Calculated properties

[r²SCAN+rVV10] vacuum-separated HfO2 (011) slab containing 8 cation planes and constructed from the non-centrosymmetric orthorhombic structure (space group Pca2_1), polar direction c, 37 Å² surface cell with 2 H⁺ attached to the negative face and 2 OH⁻ to the positive face (remark: not checked against measurements; it may have no barrier to the lower form; only metastable): eff. coordination no., cation layer 1 from the positive-polarization side = 5.6, eff. coordination no., cation layer 2 from the positive-polarization side = 6.5, eff. coordination no., cation layer 3 from the positive-polarization side = 6.6, eff. coordination no., cation layer 4 from the positive-polarization side = 6.9, eff. coordination no., cation layer 5 from the positive-polarization side = 7.0, eff. coordination no., cation layer 6 from the positive-polarization side = 6.8
[r²SCAN+rVV10] freestanding (100)-oriented tetragonal ZrO2 (P42/nmc) thin film with a thickness of 8 cation layers, indices for (a, b, c) = (3.6, 3.6, 5.2) Å, 3 NH3(ads) per 37 Å² on each side (remark: not checked against measurements): cation layer 1 effective coordination number (layers numbered from the surface, mean of top and bottom) = 6.25, cation layer 2 effective coordination number (layers numbered from the surface, mean of top and bottom) = 6.95, cation layer 3 effective coordination number (layers numbered from the surface, mean of top and bottom) = 6.6, cation layer 4 effective coordination number (layers numbered from the surface, mean of top and bottom) = 6.65
[r²SCAN+rVV10] free-standing (-101) slab of monoclinic (P21/c) Hf0.5Zr0.5O2 with 8 cation layers, Hf/Zr alternating plane by plane, after adsorption of 3 H2O per side per 35 Å² cell (remark: not checked against measurements): cation layer 1 effective coordination number (layers numbered from the surface, mean of top and bottom) = 6.6, cation layer 2 effective coordination number (layers numbered from the surface, mean of top and bottom) = 6.5, cation layer 3 effective coordination number (layers numbered from the surface, mean of top and bottom) = 6.7, cation layer 4 effective coordination number (layers numbered from the surface, mean of top and bottom) = 6.7